HSE06 run on Cs2MoOF5 [I4mm], (100) surface, 6.4 Å film finished: ionization potential (IP) = 5.78 eV
MS2 run on Hf2InC MAX phase [P63/mmc] finished: density of electronic states g(E) within roughly 0.4 eV on either side of the Fermi level = 0.275 states/eV per atom
MACE-MPA-0 (machine-learned potential) run on Mg-Mo-Ni-Rh compound Mg2Mo4Ni5Rh [I4/mmm, #139] finished: average volume per atom = 13.5 Å3/atom
r²SCAN run on Ag-Mn compound Ag7Mn [P-1, #2] finished: density of electronic states g(E) within roughly 0.4 eV on either side of the Fermi level = 0.321 states/eV per atom, spin polarisation near the Fermi level = -20.51 %, maximum site-projected spin moment = 4.330 μB
PBEsol run on V-Al compound V3Al [Cmmm, #65], (0 1 0) slab, 8.5 Å film finished: work function Φ = 4.65 eV
LDA run on W2Pt3Pd [Pmm2], (110) surface, 9.0 Å film finished: density of electronic states g(E) within roughly 0.2 eV on either side of the Fermi level = 0.601 states/eV per atom
r²SCAN run on La-Ni-Cu compound LaNiCu11 [P-1, #2] finished: a = 4.814 angstrom, cell length b = 6.364 angstrom, length of lattice vector c = 6.489 angstrom
PBEsol+DMFT run on rutile VO2, P(O), 1 in 16 finished: largest local d moment surviving at long times in the paramagnet = 1.268 μB, maximum instantaneous local moment of a d shell = 1.805 μB
AM05 run on Y-Zr-Zn compound Y2ZrZn3 [P-3m1, #164] finished: density of electronic states g(E) within roughly 0.2 eV on either side of the Fermi level = 1.034 states/eV per atom
HSE06 run on ordered W0.5Mo0.5 (0 1 0) surface [Amm2, #38], 8.9 Å film (remark: doubtful) finished: density of electronic states g(E) within roughly 0.2 eV on either side of the Fermi level = 0.688 states/eV per atom
MS-B86bl run on hafnium nitride HfN [P6_3/mmc, #194], (10-10) slab, 5.4 Å film finished: work function Φ = 3.73 eV [experiment: HfN (Fm-3m): work function 3.7 eV]
PET-OMat-S (machine-learned potential) run on TlCdF2Cl [P4mm, #99], neutral Vac(Cd), 30-atom cell, from the pure elements (remark: doubtful: it includes the strain energy of another functional's geometry) finished: energy of formation = 3.42 eV